Calculated properties

formula	symmetry	case	functional	electron affinity χ [eV]
orthorhombic GaAl4P3As2 (100) surface	Imm2	4.0 Å film	revPBE	3.57